Calculated properties

Q: What does mTASK give for Na2PtC6N6 in P-31m, no. 162 ((0001) in-plane biaxial strain of +1.5%) (remark: doubtful)?
A: The CBM effective mass is 4.68 m₀.

Q: What does GLLB-SC give for CHBr3 in P6_3, no. 173 (external pressure of 8 GPa)?
A: The CBM effective mass is 0.74 m₀.

Task: estimate the mBEEF result for ordered Al2Sn0.5Si0.5Te in I-4, no. 82 (constrained to the Al4SnSiSe2 lattice).
Answer: CBM effective mass 0.31 m₀

Q: What does mBJ give for TiSiC2 in P6_3mc, no. 186 (under uniaxial strain of +1.5% in the [11-20] direction, other dimensions fixed)?
A: The CBM effective mass is 0.85 m₀.

Q: What does r2SCAN+D3(BJ) give for CO2 in Pbcn, no. 60 (external pressure of 1.5 GPa)?
A: The CBM effective mass is 0.72 m₀.

Q: What does PBEsol give for monoclinic ZrO2 in P2_1/c, no. 14?
A: The CBM effective mass is 1.41 m₀.

Task: estimate the PBEsol result for CdZn5Se4Te2 in P31m, no. 157 ((0001) in-plane biaxial strain of +1.6%).
Answer: CBM effective mass 0.08 m₀

Q: What does PBEsol give for Mg2LaZnAs3 in P6_3/mmc, no. 194?
A: The CBM effective mass is 0.42 m₀.

Q: What does r2SCAN give for SrSnSe2 in Pmc2_1, no. 26?
A: The CBM effective mass is 0.17 m₀.

Task: estimate the HISS result for C12H8AgN5O3 in C2 (at 1 GPa).
Answer: CBM effective mass 1.89 m₀

Q: What does r2SCAN give for 2H-LiTaS2 (-1% axial strain in the [1-100] direction) (remark: doubtful)?
A: The CBM effective mass is 0.49 m₀.

Q: What does r2SCAN+rVV10 give for C10H4F2O2S in Pnma, no. 62 (external pressure of 3 GPa)?
A: The CBM effective mass is 2.03 m₀.

Task: estimate the HSE06 result for MgSc2O4 in Cmce, no. 64.
Answer: CBM effective mass 1.08 m₀

Q: What does LDA give for As2SO2 in C2, no. 5?
A: The CBM effective mass is 0.80 m₀.

Task: estimate the r2SCAN result for Al4InP2Sb3 in Imm2.
Answer: CBM effective mass 0.40 m₀

Task: estimate the rev-vdW-DF2 result for NbI5 in P-1.
Answer: CBM effective mass 1.41 m₀

Task: estimate the HSE06 result for MgNa2SnS4 in I-4 (on the lattice of MgNa2SnSe4) (remark: doubtful: it relaxed to a cell whose proportions differ from the given one's by over 8%).
Answer: CBM effective mass 0.35 m₀

Q: What does PBEsol give for CaZnSe2 in I-42d, no. 122?
A: The CBM effective mass is 0.19 m₀.

Q: What does r2SCAN give for lapieite (CuNiSbS3) (biaxially strained by +1% in the (001) plane, cell otherwise fixed)?
A: The CBM effective mass is 0.58 m₀.

Task: estimate the r2SCAN+rVV10 result for Si2H7NS in Cc (+0.75% biaxial strain in the (001) plane).
Answer: CBM effective mass 0.60 m₀

Task: estimate the PBEsol result for NaCl-type BaO.
Answer: CBM effective mass 0.49 m₀
When BaO (phase not stated) is measured, the electron mass is 0.59 m_e (600 K, Hall mobility).

Q: What does AM05 give for ordered Cd0.2Zn0.8Se0.6Te0.4 in Cm, no. 8?
A: The CBM effective mass is 0.09 m₀.

Task: estimate the r2SCAN result for Ag3InP2O8 in C2/m, no. 12 ((001) in-plane biaxial strain of -1.5%).
Answer: CBM effective mass 0.47 m₀

Task: estimate the PBEsol result for ordered Cd0.125Mg0.875S0.75Se0.25 in P3m1, no. 156.
Answer: CBM effective mass 0.24 m₀

Task: estimate the r2SCAN result for Ge3SeTe2 in P3m1, no. 156.
Answer: CBM effective mass 0.21 m₀

Q: What does PBEsol+D3(BJ) give for C8H8N2O2 in C2/c, no. 15 (external pressure of 1.5 GPa)?
A: The CBM effective mass is 1.82 m₀.

Q: What does HSE06 give for vacancy-ordered double perovskite Rb2SeBr6 in Fm-3m, no. 225 (under uniaxial strain of +2.4% in the [111] direction, other dimensions fixed) (remark: doubtful)?
A: The CBM effective mass is 0.44 m₀.

Q: What does rev-vdW-DF2+U give for ordered CdAlSi0.5Ge0.5O4F in C2, no. 5?
A: The CBM effective mass is 0.35 m₀.

Task: estimate the LAK result for H4Hg2N2BrCl in Pmm2, no. 25 ((001) in-plane biaxial strain of -2.4%).
Answer: CBM effective mass 0.49 m₀

Task: estimate the WC result for PbZrF6 in Cmme, no. 67 (remark: doubtful).
Answer: CBM effective mass 1.91 m₀

Task: estimate the HSE06+D3 result for CBrN in Imm2.
Answer: CBM effective mass 0.74 m₀

Q: What does TASK give for MgMnCl6 in P312, no. 149?
A: The CBM effective mass is 1.49 m₀.